{"compound": "2-atom Pd cluster on the unpassivated (001) surface of β-Mo2N-type tetragonal W2N", "system": "most stable horizontal arrangement", "method": "PBEsol", "remark": "the flat form may be barely stable, or a saddle; the surface is metastable, as it has a lower form", "smallest Pd-Pd separation within the cluster [Å]": 2.51, "shortest distance to a surface W atom [Å]": 2.57, "Bader charge transfer from the cluster to the support (positive when the cluster loses electrons) [e]": -0.61, "total Hirshfeld spin moment of the cluster [Bohr magnetons]": 0.0, "E_adh, frozen free-cluster reference (positive = bound) [eV]": 6.83}
{"compound": "Pd ad-cluster of 3 atoms on Cu(100)", "system": "most stable horizontal arrangement", "method": "r²SCAN+rVV10", "smallest Pd-Pd separation within the cluster [Å]": 2.64, "shortest distance to a surface Cu atom [Å]": 2.46, "Bader charge transfer from the cluster to the support (positive when the cluster loses electrons) [e]": -0.76, "total Hirshfeld spin moment of the cluster [Bohr magnetons]": 0.0, "E_adh, frozen free-cluster reference (positive = bound) [eV]": 9.92}
{"compound": "Pd ad-cluster of 3 atoms on W(110)", "system": "most stable horizontal arrangement", "method": "r²SCAN+rVV10", "smallest Pd-Pd separation within the cluster [Å]": 2.81, "shortest distance to a surface W atom [Å]": 2.54, "Bader charge transfer from the cluster to the support (positive when the cluster loses electrons) [e]": -1.54, "total Hirshfeld spin moment of the cluster [Bohr magnetons]": 0.0, "E_adh, frozen free-cluster reference (positive = bound) [eV]": 13.08}
{"compound": "Pd_2 cluster on monolayer MoS2", "system": "most stable horizontal arrangement", "method": "r²SCAN+rVV10", "smallest Pd-Pd separation within the cluster [Å]": 3.00, "shortest distance to a surface S atom [Å]": 2.28, "Bader charge transfer from the cluster to the support (positive when the cluster loses electrons) [e]": 0.36, "total Hirshfeld spin moment of the cluster [Bohr magnetons]": 0.0, "E_adh, frozen free-cluster reference (positive = bound) [eV]": 4.51}